Task: estimate the r2SCAN result for Pd5GaBi (P4/mmm).
Answer: formation energy per atom -0.38 eV per atom

Q: What does r2SCAN give for Ti5Sb3P (P63/mcm)?
A: The formation energy per atom is -0.74 eV per atom.